SrPbTi₂O₆ [Pmm2, #25], neutral vacancy on the Ti sublattice (V_Ti), 30-atom simulation cell, with respect to the elemental phases by DFT (PBE) => energy of formation 13.15 eV